Compound; Space group; Case; Theory; Result
In3AsTe3; Cm; -; HSE06; calculated direct gap Eg^dir 0.45 eV
Sc4Bi3Te; Cmmm; interstitial C; r2SCAN+rVV10; "relaxation volume of one C interstitial 18.4 Å³; net cell magnetic moment change ΔM for one added C atom 0.00 Bohr magnetons"
AgMgCl3; R-3; (0001) surface; r2SCAN+rVV10; E_surf 0.1 J/m²
Sc4NiIr3; I4/mmm; -; r2SCAN; bulk modulus 161 GPa
orthorhombic C3 V4; Cmmm, #65; -; revTPSS; atomic volume 10 Å³/atom
monoclinic Cu2 Se3 Si1 Te1 Zn1; Cm, #8; -; HSE06+D3; "calculated direct gap Eg^dir 1.53 eV; calculated Eg (with SOC) 1.45 eV; density 5.60 g/cc; energy above the convex hull of competing phases 18 meV per atom"
orthorhombic Ge2 Se1 Te2; Cmc21, #36; -; r2SCAN+rVV10; atomic volume 26 Å³/atom
η-Mo3Mn3C; -; (110) face; r2SCAN; E_surf 2.7 J/m²